Q: What does MACE-MPA-0 (machine-learned potential) give for Ba4Se2STe in Pmmm, #47?
A: The atomic volume is 38.0 A^3/atom.

Q: What does DFT (PBEsol) give for MgCd2Pd3Zn2 in Immm, #71?
A: The density of electronic states g(E) within roughly 0.4 eV on either side of the Fermi level is 0.270 states/eV per atom, the arithmetic mean of the Voigt and Reuss shear moduli is 42.49 GPa, the Young's modulus E in the Hill approximation is 113.9 GPa, the max. Γ phonon freq. (computed cell) is 268.8 cm^-1, the mixing energy relative to Mg3Pd3Zn2 and Cd3Pd3Zn2 in the Immm structure is -7.879 meV/atom and the polycrystalline Poisson's ratio ν (Hill average) is 0.340.